Relaxed structures from a DFT study of interstitial Cu in Zn4SeS3 (P-43m)

They can include metastable forms and reference structures, such as a clean host or a free molecule. Learned potentials proposed many of the starting structures, and made any amorphous part.

A periodic cell (1 Cu, 18 S, 6 Se and 24 Zn atoms, charge +3), relaxed in DD-RSH-CAM with forces of up to 0.13 eV/Å left:
49
Lattice="-5.4591 -5.4591 5.4591 -5.4591 5.4591 5.4591 -5.4591 0 -10.9182" pbc="T T T"
S -8.148 -0.007 -8.202
Zn -6.842 1.383 -6.848
S -8.176 -2.714 -5.472
Se -5.428 0.004 -5.465
S -8.17 2.761 -5.469
Zn -12.303 -1.364 -4.052
Zn -6.824 -1.372 -4.055
Zn -9.502 1.382 -4.092
Zn -12.292 4.067 -4.076
Zn -9.567 -3.877 -3.976
S -10.844 2.778 -2.802
S -10.959 -2.68 -2.68
S -5.441 -2.71 -2.734
S -13.67 0.001 -2.659
S -8.193 -0.011 -2.74
S -2.643 -0.04 -2.705
S -5.34 2.609 -2.642
Zn -12.24 1.588 -1.505
Zn -6.824 -4.014 -1.412
Zn -9.512 -1.389 -1.399
Zn -4.016 -1.409 -1.401
Zn -6.86 1.356 -1.384
Zn -9.505 4.095 -1.427
S -8.218 2.703 -0.06
S -8.193 -2.739 -0.024
Cu -13.639 -0.143 -0.019
Se -5.441 -0.052 -0.017
Se -16.246 -0.018 -0.029
Se -11.017 -0.006 0
Zn -4.02 1.353 1.346
Zn -6.886 4.035 1.333
Zn -9.433 -4.113 1.395
Zn -6.862 -1.408 1.373
Zn -9.517 1.456 1.421
Zn -12.151 -1.585 1.559
S -13.595 -0.008 2.636
S -5.538 2.604 2.609
S -5.441 -2.707 2.706
S -8.235 -0.037 2.675
Zn -4.193 3.868 3.874
Zn -6.815 -4.004 4.018
Zn -4.063 -1.37 4.028
Zn -6.902 1.347 4.043
Zn -9.456 -1.421 4.097
Se -10.899 -0.02 5.444
Se -5.457 -0.001 5.445
S -8.122 -2.753 5.487
S -8.144 2.721 5.456
Zn -9.531 1.447 6.837

A periodic cell (1 Cu, 18 S, 6 Se and 24 Zn atoms, charge +3), relaxed in DD-RSH-CAM:
49
Lattice="-5.4591 -5.4591 5.4591 -5.4591 5.4591 5.4591 -5.4591 0 -10.9182" pbc="T T T"
S -8.123 -0.011 -8.205
Zn -6.851 1.377 -6.84
S -8.162 -2.721 -5.474
Se -5.426 0.012 -5.466
S -8.174 2.769 -5.462
Zn -6.81 -1.377 -4.059
Zn -9.507 1.371 -4.101
Zn -12.324 -1.35 -4.045
Zn -9.592 -3.842 -3.945
S -10.819 2.808 -2.825
S -10.991 -2.662 -2.666
S -5.443 -2.698 -2.732
S -8.221 -0.034 -2.746
S -2.623 -0.01 -2.705
S -13.661 0.017 -2.631
S -5.348 2.534 -2.565
Zn -3.949 -1.471 -1.452
Zn -12.197 1.606 -1.537
Zn -6.804 -4.051 -1.436
Zn -9.551 -1.383 -1.386
Zn -7.004 1.342 -1.371
Zn -9.489 4.114 -1.428
S -8.21 -2.75 -0.048
Cu -13.627 -0.07 -0.007
Se -5.374 -0.054 -0.033
Se -16.216 0.03 -0.042
Se -11.051 -0.026 0.02
S -8.239 2.72 -0.019
Zn -6.864 4.048 1.335
Zn -9.434 -4.142 1.408
Zn -7.003 -1.447 1.402
Zn -9.583 1.421 1.398
Zn -3.969 1.36 1.379
Zn -12.146 -1.649 1.602
S -5.423 -2.632 2.634
S -13.599 0.004 2.604
S -5.527 2.593 2.599
S -8.252 -0.015 2.684
Zn -4.204 3.852 3.87
Zn -6.773 -3.996 4.014
Zn -4.034 -1.367 4.032
Zn -6.88 1.323 4.038
Zn -9.469 -1.412 4.123
Se -10.9 0 5.447
Se -5.452 -0.019 5.443
S -8.122 2.707 5.449
S -8.114 -2.742 5.469
Zn -9.507 1.417 6.834
Zn -6.813 4.087 6.799

A periodic cell (1 Cu, 18 S, 6 Se and 24 Zn atoms, charge +1), relaxed in HSE06:
49
Lattice="-5.4591 -5.4591 5.4591 -5.4591 5.4591 5.4591 -5.4591 0 -10.9182" pbc="T T T"
Zn -6.904 1.394 -6.893
S -8.232 -2.716 -5.504
Se -5.471 0.02 -5.509
S -8.224 2.719 -5.495
Zn -9.649 -4.06 -4.096
Zn -6.881 -1.303 -4.096
Zn -9.552 1.397 -4.101
S -10.968 -2.721 -2.751
S -8.219 0.021 -2.75
S -2.748 0 -2.766
S -10.942 2.729 -2.772
S -5.478 2.727 -2.752
S -5.471 -2.715 -2.745
Zn -9.494 -1.45 -1.486
Zn -12.346 1.386 -1.497
Zn -4.017 -1.345 -1.366
Zn -6.863 1.397 -1.419
Zn -9.585 4.003 -1.387
Zn -6.874 -4.064 -1.327
Se -10.918 -0.025 -0.052
S -8.226 -2.723 -0.012
Se -5.489 -0.009 -0.022
S -8.196 2.731 -0.031
Zn -9.549 -4.065 1.385
Zn -12.343 -1.465 1.364
Zn -6.877 -1.403 1.381
Zn -1.432 -1.403 1.365
Cu -12.363 1.443 1.383
Zn -9.473 1.388 1.374
Zn -4.093 1.404 1.363
Zn -6.872 4.053 1.386
S -5.485 -2.743 2.696
S -13.686 -0.004 2.71
S -8.2 -0.01 2.711
S -2.754 0.001 2.685
S -5.48 2.721 2.705
Zn -6.884 -4.059 4.031
Zn -9.53 -1.407 4.032
Zn -4.146 -1.34 3.966
Zn -6.87 1.396 4.033
Zn -4.086 4.053 4.024
S -8.214 -2.74 5.426
Se -10.929 -0.026 5.44
Se -5.489 -0.006 5.44
S -8.207 2.712 5.435
Se -5.498 5.439 5.413
Zn -6.902 -1.402 6.815
Zn -9.549 1.393 6.826
S -8.225 -0.011 8.15

A periodic cell (1 Cu, 18 S, 6 Se and 24 Zn atoms, charge -1), relaxed in HSE06:
49
Lattice="-5.4591 -5.4591 5.4591 -5.4591 5.4591 5.4591 -5.4591 0 -10.9182" pbc="T T T"
Zn -7.019 -1.498 -9.315
Zn -9.327 -1.47 -7.04
Zn -6.832 1.522 -6.858
Zn -9.551 4.053 -6.807
Se -5.482 -0.002 -5.505
S -8.177 -2.753 -5.355
S -8.184 2.74 -5.415
Zn -9.563 -4.108 -4.088
Zn -6.863 -1.383 -4.053
Zn -9.502 1.349 -4.094
S -10.872 -2.712 -2.768
S -2.757 0.039 -2.797
S -5.454 2.715 -2.76
S -5.482 -2.718 -2.746
S -8.155 0.016 -2.721
S -10.774 2.696 -2.707
S -13.535 -0.171 -2.627
Zn -4.081 -1.339 -1.493
Zn -6.878 -4.101 -1.45
Zn -9.508 -1.387 -1.449
Zn -6.84 1.416 -1.394
Zn -9.468 4.055 -1.386
Zn -12.22 1.422 -1.318
S -8.204 -2.736 -0.07
Se -10.865 -0.038 0.033
Se -5.441 0.021 -0.001
S -8.17 2.724 0.019
Se -0.097 -0.073 0.051
Zn -9.544 -4.047 1.331
Zn -6.943 -1.359 1.336
Zn -12.321 -1.397 1.411
Zn -9.531 1.43 1.399
Zn -4.072 1.526 1.366
Zn -6.864 4.085 1.404
S -5.621 -2.721 2.654
S -13.672 -0.011 2.702
S -8.212 0.022 2.691
S -2.72 0.245 2.716
S -5.487 2.765 2.73
Zn -6.868 -4.103 4.045
Zn -9.511 -1.394 4.007
Zn -6.833 1.359 4.027
S -8.206 2.759 5.261
S -8.177 -2.704 5.392
Se -10.968 -0.068 5.38
Se -5.382 -0.06 5.367
Cu -10.185 1.993 6.127
Zn -6.813 -1.4 6.794
Zn -8.516 2.098 7.858

A periodic cell (1 Cu, 18 S, 6 Se and 24 Zn atoms, charge +3), relaxed in HSE06 with forces of up to 0.11 eV/Å left:
49
Lattice="-5.4591 -5.4591 5.4591 -5.4591 5.4591 5.4591 -5.4591 0 -10.9182" pbc="T T T"
S -8.152 -0.002 -8.208
Zn -6.836 1.379 -6.857
S -8.173 -2.697 -5.471
Se -5.425 0.003 -5.47
S -8.171 2.745 -5.468
Zn -12.301 -1.376 -4.059
Zn -6.82 -1.359 -4.051
Zn -9.507 1.377 -4.078
Zn -12.293 4.06 -4.066
Zn -9.548 -3.89 -3.998
S -10.855 2.764 -2.789
S -10.952 -2.692 -2.693
S -5.443 -2.708 -2.736
S -13.668 -0.005 -2.663
S -8.187 -0.007 -2.731
S -2.657 -0.032 -2.707
S -5.344 2.622 -2.653
Zn -12.255 1.567 -1.478
Zn -6.819 -4.015 -1.411
Zn -9.511 -1.4 -1.408
Zn -4.02 -1.407 -1.397
Zn -6.854 1.366 -1.383
Zn -9.508 4.079 -1.424
S -8.212 2.704 -0.051
S -8.187 -2.734 -0.026
Cu -13.648 -0.175 -0.023
Se -16.255 -0.023 -0.026
Se -11.006 -0.014 -0.004
Se -5.44 -0.044 -0.018
Zn -4.021 1.357 1.344
Zn -6.888 4.046 1.341
Zn -9.436 -4.107 1.387
Zn -6.861 -1.4 1.371
Zn -9.518 1.452 1.421
Zn -12.159 -1.572 1.548
S -13.597 -0.012 2.642
S -5.534 2.613 2.615
S -5.437 -2.702 2.704
S -8.224 -0.028 2.679
Zn -4.195 3.877 3.88
Zn -6.815 -4.006 4.013
Zn -4.065 -1.361 4.027
Zn -9.456 -1.412 4.093
Zn -6.896 1.353 4.051
Se -10.899 -0.018 5.445
Se -5.457 0 5.449
S -8.127 -2.754 5.477
S -8.148 2.725 5.459
Zn -9.534 1.446 6.837

A periodic cell (1 Cu, 18 S, 6 Se and 24 Zn atoms, charge +2, atomic moments summing to 0.8 μB), relaxed in HSE06:
49
Lattice="-5.4591 -5.4591 5.4591 -5.4591 5.4591 5.4591 -5.4591 0 -10.9182" pbc="T T T"
Zn -6.914 1.397 -6.901
Se -5.455 0.039 -5.529
S -8.23 2.712 -5.499
S -8.2 -2.712 -5.449
Zn -9.705 -4.047 -4.099
Zn -6.889 -1.186 -4.095
Zn -9.563 1.403 -4.106
S -5.533 -2.73 -2.794
S -2.743 -0.003 -2.782
S -10.944 2.738 -2.775
S -10.973 -2.701 -2.734
S -8.241 0.048 -2.73
S -5.472 2.714 -2.74
Zn -9.479 -1.457 -1.481
Zn -12.352 1.403 -1.53
Zn -6.856 1.402 -1.409
Zn -9.585 3.995 -1.39
Zn -6.884 -4.064 -1.283
Zn -3.971 -1.315 -1.346
S -8.226 -2.719 0.003
Se -10.935 -0.029 -0.037
Se -5.497 -0.029 -0.029
S -8.194 2.737 -0.032
Zn -9.55 -4.062 1.392
Zn -12.345 -1.526 1.37
Zn -6.877 -1.409 1.394
Zn -1.437 -1.41 1.356
Cu -12.345 1.42 1.363
Zn -9.423 1.395 1.381
Zn -4.085 1.394 1.357
Zn -6.865 4.049 1.386
S -5.479 -2.755 2.703
S -13.677 0.002 2.686
S -8.2 -0.013 2.719
S -2.746 -0.011 2.683
S -5.475 2.711 2.692
Zn -4.173 -1.312 3.94
Zn -6.887 -4.067 4.033
Zn -9.525 -1.416 4.037
Zn -6.853 1.391 4.029
Zn -4.084 4.038 4.012
S -8.215 -2.748 5.423
Se -10.923 -0.024 5.439
S -8.212 2.694 5.418
Se -5.494 5.428 5.407
Se -5.492 -0.017 5.451
Zn -6.912 -1.411 6.817
Zn -9.547 1.39 6.828
S -8.221 -0.011 8.158

A periodic cell (18 S, 6 Se and 24 Zn atoms), relaxed in DD-RSH-CAM:
48
Lattice="-5.4591 -5.4591 5.4591 -5.4591 5.4591 5.4591 -5.4591 0 -10.9182" pbc="T T T"
Zn -6.934 1.411 -6.859
S -8.189 -2.677 -5.461
Se -5.459 0.059 -5.457
S -8.189 2.783 -5.461
Zn -9.44 -4.047 -4.058
Zn -12.203 -1.41 -4.064
Zn -6.747 -1.413 -4.064
Zn -9.44 1.413 -4.058
Zn -12.203 4.049 -4.064
S -10.918 -2.792 -2.73
S -8.188 -0.054 -2.728
S -2.731 -0.054 -2.732
S -10.918 2.668 -2.73
S -5.46 2.668 -2.729
Zn -6.935 -4.047 -1.399
Zn -9.634 -1.412 -1.394
Zn -4.171 -1.414 -1.395
Zn -12.394 1.411 -1.4
Zn -6.935 1.412 -1.399
Zn -9.633 4.048 -1.394
S -8.188 -2.675 0
Se -10.918 0.059 0.002
Se -5.458 0.059 -0.002
S -8.188 2.784 -0.001
Zn -9.443 -4.045 1.4
Zn -12.206 -1.413 1.395
Zn -6.744 -1.411 1.395
Zn -9.442 1.415 1.399
Zn -3.984 1.412 1.4
Zn -6.744 4.048 1.394
S -5.46 -2.792 2.73
S -13.647 -0.054 2.731
S -8.19 -0.053 2.727
S -2.73 -0.053 2.729
S -10.919 2.668 2.73
S -5.459 2.668 2.73
Zn -6.938 -4.048 4.058
Zn -9.63 -1.413 4.064
Zn -4.175 -1.41 4.065
Zn -6.937 1.412 4.058
Zn -4.174 4.049 4.064
Se -5.459 -5.396 5.459
S -8.187 -2.677 5.461
Se -10.917 0.059 5.457
Se -5.458 0.063 5.46
S -8.187 2.782 5.461
Zn -9.444 1.412 6.859
S -8.189 -0.053 8.188

A periodic cell (1 Cu, 18 S, 6 Se and 24 Zn atoms, charge +2, atomic moments summing to 0.9 μB), relaxed in DD-RSH-CAM:
49
Lattice="-5.4591 -5.4591 5.4591 -5.4591 5.4591 5.4591 -5.4591 0 -10.9182" pbc="T T T"
Zn -6.943 1.42 -6.882
Se -5.454 0.101 -5.514
S -8.278 2.723 -5.517
S -8.213 -2.724 -5.428
Zn -9.679 -4.143 -4.104
Zn -6.933 -1.079 -4.112
Zn -9.497 1.406 -4.084
Zn -12.22 4.028 -4.086
S -11.002 -2.766 -2.793
S -5.577 -2.696 -2.781
S -2.719 -0.038 -2.784
S -5.524 2.671 -2.764
S -8.293 0.025 -2.678
S -10.936 2.682 -2.743
Zn -12.482 1.403 -1.591
Zn -9.539 -1.554 -1.519
Zn -6.929 1.419 -1.386
Zn -9.654 4.021 -1.377
Zn -3.985 -1.296 -1.329
Zn -6.861 -4.035 -1.221
Se -10.965 -0.044 -0.075
Se -0.071 -0.009 -0.084
S -8.218 -2.672 0.022
Se -5.481 0.024 -0.023
S -8.223 2.777 -0.011
Zn -12.385 -1.553 1.344
Cu -12.228 1.43 1.307
Zn -9.463 -4.041 1.408
Zn -6.754 -1.412 1.411
Zn -9.425 1.412 1.403
Zn -4.006 1.407 1.382
Zn -6.757 4.029 1.393
S -5.444 -2.78 2.74
S -8.228 -0.054 2.717
S -13.654 0.008 2.706
S -2.686 -0.031 2.666
S -5.484 2.642 2.704
Zn -4.104 -1.303 3.929
Zn -6.945 -4.037 4.038
Zn -9.65 -1.427 4.031
Zn -6.939 1.402 4.044
Zn -4.189 4.027 4.026
S -8.25 -2.717 5.4
Se -5.45 0.026 5.408
S -8.195 2.742 5.449
Se -10.899 0.011 5.474
Zn -6.83 -1.419 6.699
Zn -9.462 1.415 6.855
S -8.237 -0.103 8.121

A periodic cell (1 Cu, 18 S, 6 Se and 24 Zn atoms, charge +1), relaxed in DD-RSH-CAM:
49
Lattice="-5.4591 -5.4591 5.4591 -5.4591 5.4591 5.4591 -5.4591 0 -10.9182" pbc="T T T"
Zn -6.932 1.422 -6.861
S -8.262 -2.731 -5.463
Se -5.472 0.054 -5.485
S -8.197 2.784 -5.464
Zn -9.666 -4.146 -4.105
Zn -6.92 -1.293 -4.122
Zn -9.465 1.424 -4.071
S -11.007 -2.761 -2.803
S -5.505 -2.728 -2.795
S -2.691 -0.022 -2.81
S -10.981 2.722 -2.79
S -8.233 -0.015 -2.722
S -5.465 2.658 -2.746
Zn -9.539 -1.544 -1.521
Zn -4.073 -1.31 -1.494
Zn -6.922 -4.044 -1.371
Zn -12.383 1.414 -1.448
Zn -6.929 1.412 -1.393
Zn -9.658 4.018 -1.396
Se -10.851 0 -0.084
Se -0.091 -0.018 -0.063
S -8.189 -2.689 -0.015
Se -5.446 0.032 -0.039
S -8.196 2.785 -0.025
Cu -12.38 1.304 1.33
Zn -9.455 -4.046 1.379
Zn -12.197 -1.442 1.374
Zn -6.742 -1.413 1.384
Zn -1.482 -1.346 1.356
Zn -9.428 1.416 1.392
Zn -3.994 1.409 1.385
Zn -6.737 4.036 1.373
S -5.466 -2.8 2.711
S -8.19 -0.056 2.705
S -13.685 -0.047 2.713
S -5.465 2.658 2.706
S -2.778 -0.031 2.76
Zn -6.939 -4.042 4.04
Zn -9.628 -1.42 4.039
Zn -4.203 -1.413 4.041
Zn -6.932 1.407 4.049
Zn -4.178 4.027 4.052
S -8.216 -2.698 5.424
Se -10.913 0.041 5.428
S -8.243 2.769 5.395
Se -5.474 0.047 5.458
Zn -6.922 -1.318 6.803
Zn -9.459 1.415 6.836
S -8.246 -0.023 8.204

A periodic cell (1 Cu, 18 S, 6 Se and 24 Zn atoms, charge +3), relaxed in DD-RSH-CAM:
49
Lattice="-5.4591 -5.4591 5.4591 -5.4591 5.4591 5.4591 -5.4591 0 -10.9182" pbc="T T T"
Zn -6.938 1.396 -6.861
S -8.188 -2.737 -5.481
Se -5.458 0.047 -5.467
S -8.13 2.795 -5.431
Zn -12.196 -1.411 -4.088
Zn -6.738 -1.422 -4.066
Zn -9.437 1.398 -4.078
Zn -12.209 4.049 -4.089
Zn -9.558 -3.91 -3.955
S -10.847 2.721 -2.809
S -10.98 -2.748 -2.685
S -8.185 -0.072 -2.745
S -2.699 -0.09 -2.736
S -13.611 -0.046 -2.721
S -5.338 2.65 -2.626
Zn -12.275 1.554 -1.534
Zn -6.93 -4.035 -1.402
Zn -9.62 -1.414 -1.403
Zn -4.166 -1.428 -1.416
Zn -6.929 1.411 -1.41
Zn -9.627 4.048 -1.391
Se -16.247 -0.013 -0.062
S -8.196 -2.683 -0.021
Cu -13.662 -0.116 -0.037
Se -11.006 0.03 -0.018
Se -5.448 0.024 -0.028
S -8.203 2.758 -0.037
Zn -9.432 -4.048 1.392
Zn -6.738 -1.423 1.377
Zn -9.439 1.429 1.401
Zn -3.982 1.396 1.38
Zn -6.749 4.042 1.366
Zn -12.082 -1.455 1.596
S -5.455 -2.809 2.712
S -2.712 -0.075 2.709
S -13.661 -0.05 2.672
S -8.16 -0.044 2.664
S -10.919 2.64 2.711
S -5.48 2.612 2.661
Zn -4.107 3.888 3.896
Zn -6.933 -4.041 4.026
Zn -4.176 -1.423 4.04
Zn -9.444 -1.326 4.109
Zn -6.933 1.41 4.054
Se -10.896 0.036 5.437
Se -5.443 0.047 5.437
S -8.171 2.773 5.446
S -8.131 -2.72 5.48
Zn -9.45 1.427 6.843

A periodic cell (18 S, 6 Se and 24 Zn atoms), relaxed in DD-RSH-CAM with forces of up to 0.20 eV/Å left:
48
Lattice="-5.4591 -5.4591 5.4591 -5.4591 5.4591 5.4591 -5.4591 0 -10.9182" pbc="T T T"
Zn -6.928 1.415 -6.857
Se -5.46 0.045 -5.457
S -8.189 2.772 -5.451
Se -10.934 -5.412 -5.441
S -8.189 -2.689 -5.448
Zn -6.752 -1.417 -4.052
Zn -9.452 1.415 -4.05
Zn -9.451 -4.046 -4.05
S -10.977 -2.756 -2.775
S -2.675 -0.017 -2.776
S -10.974 2.707 -2.772
S -8.195 -0.055 -2.725
S -5.461 2.654 -2.731
Zn -4.078 -1.322 -1.488
Zn -6.927 -4.049 -1.406
Zn -9.628 -1.44 -1.415
Zn -12.382 1.418 -1.394
Zn -6.935 1.405 -1.392
Zn -9.643 4.034 -1.407
S -8.181 -2.689 -0.005
Se -10.907 0.039 -0.008
Se -5.437 0.036 -0.018
S -8.191 2.773 -0.002
Zn -9.447 -4.044 1.39
Zn -12.205 -1.415 1.399
Zn -6.74 -1.416 1.393
Zn -1.458 -1.332 1.363
Zn -9.445 1.408 1.402
Zn -3.995 1.411 1.397
Zn -6.735 4.034 1.383
S -5.456 -2.792 2.732
S -13.649 -0.057 2.733
S -8.18 -0.061 2.726
S -10.892 2.686 2.739
S -5.464 2.662 2.731
S -2.78 -0.03 2.766
Zn -6.921 -4.044 4.069
Zn -9.632 -1.417 4.05
Zn -4.178 -1.423 4.083
Zn -6.931 1.409 4.063
Zn -4.181 4.033 4.079
S -8.217 -2.696 5.443
S -8.222 2.778 5.425
Se -10.911 0.047 5.451
Se -5.478 0.049 5.473
Zn -6.914 -1.325 6.825
Zn -9.45 1.417 6.851
S -8.239 -0.024 8.226

A periodic cell (1 Cu, 18 S, 6 Se and 24 Zn atoms, charge -1), relaxed in HSE06:
49
Lattice="-5.4591 -5.4591 5.4591 -5.4591 5.4591 5.4591 -5.4591 0 -10.9182" pbc="T T T"
Zn -7.001 -1.493 -9.315
S -8.176 0.228 -8.197
Zn -9.328 -1.487 -7.043
Zn -6.831 1.517 -6.855
Zn -9.547 4.041 -6.815
Se -5.474 -0.006 -5.5
S -8.186 2.737 -5.42
S -8.182 -2.745 -5.349
Zn -9.562 -4.112 -4.084
Zn -9.499 1.346 -4.092
Zn -6.864 -1.379 -4.047
S -10.872 -2.712 -2.761
S -2.754 0.04 -2.798
S -5.478 -2.719 -2.743
S -8.158 0.013 -2.717
S -10.754 2.713 -2.702
S -13.55 -0.178 -2.641
Zn -4.08 -1.329 -1.494
Zn -6.874 -4.095 -1.44
Zn -9.516 -1.379 -1.44
Zn -6.846 1.421 -1.396
Zn -9.443 4.064 -1.38
Zn -12.242 1.457 -1.34
S -8.208 -2.732 -0.063
Se -0.089 -0.076 0.047
Se -10.888 -0.023 0.026
Se -5.448 0.026 -0.005
S -8.165 2.724 0.029
Zn -9.543 -4.044 1.334
Zn -6.944 -1.358 1.341
Zn -12.324 -1.397 1.408
Zn -9.537 1.424 1.398
Zn -4.066 1.514 1.372
Zn -6.862 4.08 1.415
S -10.911 -2.739 2.704
S -5.615 -2.72 2.657
S -13.656 -0.002 2.701
S -8.215 0.019 2.693
S -5.487 2.753 2.731
Zn -6.866 -4.103 4.045
Zn -9.508 -1.393 4.012
Zn -6.84 1.35 4.031
S -8.214 2.754 5.253
S -8.18 -2.709 5.396
Se -10.97 -0.075 5.382
Se -5.378 -0.06 5.369
Cu -10.209 1.997 6.107
Zn -6.819 -1.406 6.798
Zn -8.505 2.091 7.81

A periodic cell (1 Cu, 18 S, 6 Se and 24 Zn atoms, atomic moments summing to 0.5 μB), relaxed in HSE06:
49
Lattice="-5.4591 -5.4591 5.4591 -5.4591 5.4591 5.4591 -5.4591 0 -10.9182" pbc="T T T"
Zn -6.878 1.37 -6.872
S -8.295 -2.657 -5.65
Se -10.899 -5.423 -5.467
Se -5.51 -0.046 -5.455
S -8.222 2.706 -5.502
Zn -9.555 1.395 -4.103
Zn -4.093 1.363 -4.087
Zn -9.503 -4.007 -4.03
Zn -6.961 -1.41 -4.04
S -2.699 0.034 -2.762
S -10.971 2.682 -2.764
S -5.471 2.713 -2.763
S -10.973 -2.725 -2.748
S -5.349 -2.663 -2.679
S -8.23 0.033 -2.735
Zn -9.515 -1.438 -1.481
Zn -12.403 1.38 -1.486
Zn -6.927 -4.026 -1.449
Zn -3.94 -1.335 -1.355
Zn -6.863 1.405 -1.418
Zn -9.608 3.915 -1.342
S -8.254 -2.735 -0.029
Se -10.962 -0.015 -0.014
Se -5.469 0 -0.028
S -8.19 2.685 0.022
Zn -6.904 -1.406 1.329
Zn -4.093 1.438 1.349
Zn -12.382 -1.47 1.399
Zn -1.379 -1.373 1.375
Zn -9.496 1.384 1.428
Cu -12.396 1.503 1.413
Zn -6.866 4.071 1.371
S -5.504 -2.73 2.632
S -2.735 0.051 2.642
S -8.188 -0.031 2.716
S -5.48 2.74 2.708
S -13.743 -0.155 2.785
Zn -4.145 -1.318 3.869
Zn -6.837 -4.041 4.035
Zn -9.544 -1.404 4.027
Zn -6.874 1.401 4.031
Zn -4.089 4.064 4.046
S -8.206 -2.727 5.407
Se -10.958 0.004 5.393
Se -5.482 -0.012 5.411
S -8.155 2.723 5.47
Zn -6.892 -1.408 6.808
Zn -9.551 1.387 6.795
S -8.241 -0.033 8.128

A periodic cell (1 Cu, 18 S, 6 Se and 24 Zn atoms, charge +1), relaxed in HSE06 with forces of up to 0.10 eV/Å left:
49
Lattice="-5.4591 -5.4591 5.4591 -5.4591 5.4591 5.4591 -5.4591 0 -10.9182" pbc="T T T"
Zn -6.913 1.396 -6.89
S -8.23 -2.713 -5.491
Se -5.473 0.025 -5.507
S -8.221 2.726 -5.485
Zn -9.654 -4.056 -4.091
Zn -6.885 -1.303 -4.096
Zn -9.556 1.403 -4.096
S -10.975 -2.717 -2.75
S -5.482 -2.719 -2.756
S -8.216 0.027 -2.751
S -2.746 0.001 -2.762
S -10.948 2.738 -2.77
S -5.478 2.729 -2.755
Zn -9.477 -1.459 -1.496
Zn -12.35 1.387 -1.498
Zn -4.026 -1.365 -1.385
Zn -6.86 1.402 -1.42
Zn -9.582 4.003 -1.382
Zn -6.871 -4.059 -1.329
Se -10.902 -0.029 -0.067
S -8.22 -2.723 -0.009
Se -5.48 -0.008 -0.026
S -8.195 2.729 -0.029
Cu -12.359 1.357 1.345
Zn -9.543 -4.063 1.388
Zn -12.341 -1.458 1.367
Zn -6.877 -1.393 1.381
Zn -1.44 -1.399 1.36
Zn -9.471 1.388 1.372
Zn -4.089 1.404 1.366
Zn -6.874 4.06 1.387
S -5.489 -2.738 2.699
S -13.694 0.002 2.719
S -8.198 -0.002 2.716
S -2.755 -0.001 2.692
S -5.478 2.728 2.702
Zn -6.889 -4.058 4.032
Zn -9.526 -1.406 4.027
Zn -4.135 -1.351 3.977
Zn -6.867 1.402 4.033
Zn -4.084 4.055 4.031
S -8.218 -2.738 5.426
Se -10.922 -0.024 5.44
Se -5.489 -0.009 5.442
S -8.212 2.711 5.431
Se -5.5 5.442 5.414
Zn -6.909 -1.4 6.819
Zn -9.55 1.4 6.83
S -8.229 -0.008 8.156

A periodic cell (1 Cu, 18 S, 6 Se and 24 Zn atoms, charge +2, atomic moments summing to 0.8 μB), relaxed in HSE06:
49
Lattice="-5.4591 -5.4591 5.4591 -5.4591 5.4591 5.4591 -5.4591 0 -10.9182" pbc="T T T"
Zn -6.919 1.397 -6.896
S -8.231 -2.722 -5.453
Se -5.467 0.028 -5.523
S -8.234 2.72 -5.499
Zn -9.685 -4.067 -4.08
Zn -6.907 -1.22 -4.099
Zn -9.57 1.412 -4.105
S -5.548 -2.739 -2.781
S -2.744 0.002 -2.78
S -10.944 2.742 -2.77
S -10.984 -2.703 -2.738
S -8.246 0.042 -2.737
S -5.479 2.725 -2.733
Zn -9.456 -1.484 -1.502
Zn -12.364 1.417 -1.526
Zn -6.872 1.402 -1.414
Zn -9.575 4.013 -1.398
Zn -6.902 -4.078 -1.296
Zn -3.939 -1.297 -1.319
Se -10.929 -0.05 -0.051
S -8.229 -2.728 0.008
Se -5.503 -0.025 -0.033
S -8.2 2.736 -0.028
Cu -12.255 1.423 1.283
Zn -9.565 -4.063 1.394
Zn -12.367 -1.507 1.39
Zn -6.877 -1.415 1.393
Zn -1.435 -1.405 1.355
Zn -9.422 1.42 1.408
Zn -4.081 1.394 1.357
Zn -6.863 4.053 1.387
S -5.477 -2.751 2.701
S -13.68 0.015 2.695
S -8.2 -0.014 2.715
S -2.744 -0.006 2.681
S -5.475 2.711 2.69
Zn -4.158 -1.32 3.941
Zn -6.881 -4.063 4.035
Zn -9.527 -1.41 4.045
Zn -6.852 1.392 4.028
Zn -4.091 4.044 4.016
S -8.215 -2.752 5.423
Se -10.923 -0.024 5.441
Se -5.485 -0.016 5.445
S -8.203 2.689 5.426
Se -5.497 5.431 5.411
Zn -6.916 -1.405 6.809
Zn -9.548 1.387 6.831
S -8.219 -0.013 8.162

A periodic cell (1 Cu, 18 S, 6 Se and 24 Zn atoms, charge -1), relaxed in DD-RSH-CAM with forces of up to 0.18 eV/Å left:
49
Lattice="-5.4591 -5.4591 5.4591 -5.4591 5.4591 5.4591 -5.4591 0 -10.9182" pbc="T T T"
Zn -6.924 1.45 -6.854
Se -5.458 0.047 -5.468
S -8.186 -2.666 -5.375
S -8.182 2.772 -5.43
Zn -9.459 -4.053 -4.078
Zn -12.191 -1.428 -4.087
Zn -9.449 1.407 -4.063
Zn -6.755 -1.412 -4.045
Zn -12.312 3.918 -3.916
S -2.691 0.01 -2.803
S -10.892 -2.8 -2.741
S -13.606 -0.247 -2.684
S -8.184 -0.053 -2.718
S -5.466 2.654 -2.748
S -10.729 2.699 -2.636
Zn -4.089 -1.298 -1.525
Zn -6.938 -4.044 -1.422
Zn -9.643 -1.407 -1.416
Zn -12.382 1.425 -1.372
Zn -6.936 1.414 -1.406
Zn -9.444 4.138 -1.347
S -8.227 -2.681 -0.048
Se -5.457 0.048 -0.025
Se -0.07 -0.002 0.045
Se -10.905 0.052 0.011
S -8.154 2.757 0.04
Zn -6.935 -1.302 1.341
Zn -9.455 -4.037 1.378
Zn -12.202 -1.417 1.385
Zn -9.459 1.423 1.4
Zn -3.997 1.444 1.377
Zn -6.741 4.031 1.415
S -5.617 -2.706 2.65
S -13.613 -0.016 2.679
S -8.252 -0.017 2.739
S -2.685 0.116 2.681
S -10.909 2.698 2.735
S -5.474 2.656 2.732
Zn -3.951 -1.445 3.842
Zn -9.632 -1.426 4.043
Zn -6.924 -4.037 4.063
Zn -6.915 1.387 4.058
Zn -4.189 4.033 4.085
S -8.225 2.809 5.256
S -8.204 -2.672 5.419
Se -11.016 -0.052 5.367
Se -5.394 -0.005 5.391
Cu -10.226 1.978 6.086
Zn -8.463 2.071 7.71
